First-principles data

C_i near SiO₂/4H-SiC on the polar (0001) and (0001̄) faces (model 3) (0.9 Å into the amorphous SiO2 from interface 1, the Si face, (0001), of 4H-SiC against SiO2, bonded to 1 C + 1 H at charge +2, bonded to 1 C + 1 H + 1 Si at charge -2) was studied in HSE06 (remark: one site in one model; the defect moves or rebonds away from this site), where its M_tot (spin) for charge state 0 equals 0.00 μB, its shortest bond distance from the C atom, to a neighboring C, charge state 0 equals 1.230 Å and its IAO atomic charge of C for the defect in charge state 0 equals -0.33 e.